| Formula | Symmetry | Case | Functional | Remark | Result |
|---|---|---|---|---|---|
| wurtzite polymorph of GaN with As substituting for 2.08 of every 100 anions | - | free of stress, Ga₄₈N₄₇As per cell, easiest unconstrained route found for 180° polarization switching in 48 formula units | r2SCAN+rVV10 | not checked against measurements | energy barrier to polarisation reversal, ΔEb 115.9 meV per formula unit |
| monoclinic ZrO2 | P21/c | F on O's site next to Nb on Zr's site, charge 0, spin 1, on the O site with 3 Zr at a mean 2.09 Å, about C1 symmetry, nucleus: O with 3 Zr at 2.14 to 2.24 Å and 1 Nb at 2.18 Å, 2.18 Å from the atom with the most spin | r2SCAN on HSE06 geometries | in a test radical the isotropic part was over 25% off the all-electron value | ¹⁷O isotropic hyperfine coupling constant -0.81 MHz; A_dip(¹⁷O) (A∥ = A_iso + 2A_dip) 1.31 MHz |
| otherwise H-terminated Si(110) | - | band of the Si-H stretch of SiH3 bonded to Si (the lower in wavenumber of 2 such; 2 modes per cell) at the reacting site after the step SiH3CH3(g) → SiH3* + CH3* (at two bonded surface atoms (bare Si and bare Si)), simulation cell of 1.3 nm² | r2SCAN+rVV10 | the product may have lower forms | lowest harmonic normal-mode frequency within the band 2187 cm-1; upper end of the band's harmonic frequency range 2203 cm-1; harmonic frequency ω seen with the IR field perpendicular to the surface plane 2188 cm-1; IR frequency in the harmonic approximation, with the E-field along the surface 2201 cm-1 |
| WS₂ (2H polytype, P63/mmc) containing 5.7×10²⁰ V atoms per cm³ on 3.12% of its W lattice sites | - | bulk layered compound, periodic impurities in the neutral charge state, lattice vectors from r2SCAN+rVV10 before doping, SOC off | r2SCAN on r2SCAN+rVV10 geometries | not checked against measurements | separation above the conduction band edge of the valley at 0.25 of the way from K to H, undoped host 0.168 eV; change on doping in the energy of the conduction valley at 0.25 of the way from K to H relative to the band edge -0.031 eV |
| molybdenum substituted for silicon at the (101) twin boundary in MnP-structured NiSi | - | solute coverage of 0.99 nm⁻² | PBEsol + Landauer transport | the same calculation in r2SCAN missed its lab check on pure metals' clean boundaries; a lower structure may exist; may not be converged | segregation-induced change in GB specific resistance 0.25 fΩ m²; areal resistance 1.85 fΩ m²; mean electron reflection probability 53.9 %; areal Landauer conductance 0.2910 ×10¹⁵ S/m² |
| a free-standing (001) film of 6 cation layers cut from monoclinic (P21/c) Hf0.5Zr0.5O2 | - | Hf and Zr in alternate planes, 2×1 cell, bare, doped with 1 Ba for Hf and 1 O vacancy per 53 Å² cell, dopants in the second cation layer at the face with the lower vacuum level before doping | one-shot HSE06 on r2SCAN+rVV10 orbitals and geometries | not checked against measurements | ΔE_sol per Ba, B1 BaO → m-HfO₂ 0.441 eV per Ba |
| amorphous Ga-Zn-O with Ga:Zn = 1:1 | - | Zn atom (neighbours O at 1.90, 1.95 and 2.05 Å; nearest metal Zn at 2.85 Å; 2.08 Å from the defect) with the most spin in its sphere at an O vacancy holding one H (charge 0; as H on metal; the missing O was bonded to 1 Ga and 2 Zn; nearest metals Ga at 1.7 Å, Zn at 2.0 Å, Zn at 2.1 Å, Ga at 2.9 Å and Zn at 3.3 Å) | r2SCAN | not checked against measurements; a learned potential made the glass; it may ionize in a larger cell; the isotropic part lacks core polarization; this form is never the stable one in HSE06 | Fermi contact term a_iso for ⁶⁷Zn 529 MHz; principal value of A(⁶⁷Zn) with the smallest magnitude 517 MHz; ⁶⁷Zn hyperfine coupling Ayy (intermediate-magnitude principal value) 519 MHz; largest-magnitude ⁶⁷Zn A-tensor principal component 552 MHz |
| gallium(III) nitride (GaN) | - | Hᵢ–Sn(Ga) complex, spin magnetic moments of 1 and 0 μB in charge states +1 and 0, respectively, metastable in charge state 0 | DD-r2SCAN + one-dimensional multiphonon theory with HSE06 coupling | one charge is never the lowest (negative U); near or past the s-wave limit, so it only shows fast capture; such values missed their lab check badly, and real capture can be far faster | direct multiphonon electron capture cross-section at room temperature, charge state +1 1.5e-13 cm² |